- amorphous HfO2 with 6.7×10¹⁴ OH/cm², reaction O-H* + Hf(NMe2)4 → O-Hf(NMe2)3* + HNMe2 (Hf(NMe2)4 = tetrakis(dimethylamido)hafnium) at a full inhibitor layer of octylphosphonic acid (bound by OctPO3H2 + OH* → PC8H17O3* + H* + H2O; 5.0 per nm²), less one molecule per cell,, cell footprint 1.19 nm²: r2SCAN+rVV10 (remark: not checked against measurements; from a constrained structure, not a true saddle; one patch of a glass that a learned potential made; the reference layer relaxed to a lower form) transition-state energy (relative to the separated reactants) 4.64 eV, activation barrier (from the adsorbed state) 5.37 eV, shift of the transition-state energy by the inhibitor (inhibited less uninhibited surface, each at its best site) 6.69 eV
- bare Cu(111) slab, reaction SiH(NMe2)3 → Si(NMe2)3* + H* (SiH(NMe2)3 = tris(dimethylamino)silane) at a full inhibitor layer of butanethiol (bound by BuSH → C4H9S* + ½ H2; 6.1 per nm²), cell footprint 1.48 nm²: r2SCAN+rVV10 (remark: not checked against measurements; a structure isn't fully relaxed; a surface atom is drawn up, over an unknown barrier; from a constrained structure, not a true saddle; its electronic state is in doubt) transition-state energy (relative to the separated reactants) 3.68 eV, activation barrier (from the adsorbed state) 4.10 eV, shift of the transition-state energy by the inhibitor (inhibited less uninhibited surface, each at its best site) 4.67 eV
- bare W(110) slab, reaction [C6H5N]H* + MoO2(acac)2 → [C6H5N]MoO2(acac)* + Hacac (MoO2(acac)2 = bis(acetylacetonato)dioxomolybdenum) at a full inhibitor layer of aniline (bound by aniline → C6H6N* + ½ H2; 2.7 per nm²), cell footprint 1.48 nm²: optB88-vdW//r2SCAN+rVV10 (remark: not checked against measurements; from a constrained structure, not a true saddle) transition-state energy (relative to the separated reactants) -1.05 eV, activation barrier (from the adsorbed state) 1.61 eV
- bare Ru(0001) slab, reaction [C6H5S]* + Ru(EtCp)2 → EtCp* + [C6H5S]Ru(EtCp)* (Ru(EtCp)2 = bis(ethylcyclopentadienyl)ruthenium) at a full inhibitor layer of benzenethiol (bound by PhSH → C6H5S* + ½ H2; 1.9 per nm²), cell footprint 1.57 nm²: rev-vdW-DF2//r2SCAN+rVV10 (remark: not checked against measurements; from a constrained structure, not a true saddle) transition-state energy (relative to the separated reactants) 3.14 eV, activation barrier (from the adsorbed state) 3.83 eV
- bare TiN(100), reaction MoCl5 → MoCl4* + Cl* at a full inhibitor layer of p-toluidine (bound by toluidine → C7H8N* + ½ H2; 5.6 per nm²), 1.78 nm² cell: r2SCAN+rVV10 (remark: not checked against measurements; the top may be a constrained point on the way into the layer) transition-state energy (relative to the separated reactants) 5.75 eV, shift of the transition-state energy by the inhibitor (inhibited less uninhibited surface, each at its best site) 11.38 eV
- amorphous SiO2 with 4.1 OH per nm², reaction O-[C3H9Si]* + Co(iPr-amd)2 → O-Co(iPr-amd)* + [C3H9Si]iPr-amd (Co(iPr-amd)2 = bis(N,N'-diisopropylacetamidinato)cobalt) at a full inhibitor layer of (dimethylamino)trimethylsilane (bound by SiMe3(NMe2) + H* → SiC3H9* + C2H7N; 2.8 per nm²), less one molecule per cell,, 1.45 nm² cell: rev-vdW-DF2//r2SCAN+rVV10 (remark: not checked against measurements; a higher saddle may lie on the way; an unconfirmed saddle; one patch of a glass that a learned potential made; the slab has a lower form) transition-state energy (relative to the separated reactants) 2.83 eV, activation barrier (from the adsorbed state) 3.58 eV